We ran rev-vdW-DF2 on the surface step MoCl4* + Zn* → MoCl3* + ZnCl* on an Mo(110) slab carrying 14.3 preadsorbed Zn atoms per nm² (A = 1.12 nm²) and found that its Mo-Cl distance in the transition state (breaking bond) is 3.45 Å, its Cl-Zn distance in the transition state (forming bond) is 2.49 Å, its magnitude of the transition state's imaginary frequency (rigid slab) is 57 cm-1, its net Bader charge on the adsorbate in the transition state is -1.11 e and its zero-point correction to the forward barrier is -0.02 eV.
When the vapor-phase elimination of atomic Br from PdOBr to give PdO is calculated with B2GP-PLYP-D3(BJ)//ωB97X-D3(BJ) (remark: not checked against measurements), the bond dissociation energy at 0 K is 2.58 eV.
We ran HSE06 (relaxed in HSE06) on interstitial O in amorphous Ga2O3 (at a site where it rests at charge 0 as a peroxide ion, with O bonded to Ga at 1.95 Å, Ga at 1.97 Å, and O bonded to Ga at 1.91 Å, Ga at 2.03 Å, Fermi level at the conduction band minimum, against ½O2) (remark: a learned potential made the glass; not checked against measurements, and a related check on crystals missed; one site in one model) and found that its formation energy (charge 0) is 1.01 eV, its formation energy (charge -1) is -0.34 eV and its formation energy (charge -2) is -2.23 eV.
When a Ga atom (bonded to 4 O; 2.77 Å from the defect) at an O vacancy (charge 0; the missing O was bonded to 3 Ga; nearest metals Ga at 1.6 Å, Ga at 1.7 Å, Ga at 2.4 Å, Ga at 2.8 Å and Zn at 3.1 Å) in Ga-Zn-O in the amorphous phase (Ga:Zn at. ratio 2:1) is calculated with LAK on r²SCAN geometries (remark: such values missed their lab check; a learned potential made the glass; includes a lasting rearrangement of the glass), the quadrupole coupling C_Q of ⁷¹Ga is 23.6 MHz.